an O vacancy near the interface of SiO2 on relaxed Si0.25Ge0.75(001), 1.5 Å into the amorphous SiO2 from interface 1, at a site bonded to 2 Si by DFT (r2SCAN) (remark: one site in one model; one charge is only metastable; the same calculation in HSE06 missed its lab check) => transition level above valence band of Si0.25Ge0.75 (+1/0) -2.03 eV